DFT results

According to harmonic transition-state theory on optB88-vdW//rev-vdW-DF2, the bimolecular surface reaction of Al(CH3)3Cl and RuCl3 adsorbates to Al(CH3)2Cl and Ru(CH3)Cl3 adsorbates on the (0001) face of ruthenium (remark: the same calculation in rev-vdW-DF2 missed its lab check on barriers; a bond is so stretched that an adsorbate may be little more than its pieces; the barrier may be far too high, as the path may not begin at the reactant's lowest pose; the path may not begin at the reactant's pose; only an estimate, as no saddle converged) has a log10 of the forward rate constant in s⁻¹ (200 °C, per site at unit coverages) of 0.5, a log10 of the forward rate constant in s⁻¹ (300 °C, per site at unit coverages) of 3.0 and a log10 of the forward rate constant in s⁻¹ (400 °C, per site at unit coverages) of 4.7.
According to harmonic transition-state theory on rev-vdW-DF2, the surface reaction MoO2(C2H5)I(ads) + H(ads) → MoO2I(ads) + C2H6(ads) on Mo(110) (remark: this method missed its lab check on barriers; only an estimate, as no saddle converged) has a log10 of the forward rate constant in s⁻¹ (200 °C, per site at unit coverages) of 3.7, a log10 of the forward rate constant in s⁻¹ (300 °C, per site at unit coverages) of 5.8 and a log10 of the forward rate constant in s⁻¹ (400 °C, per site at unit coverages) of 7.3.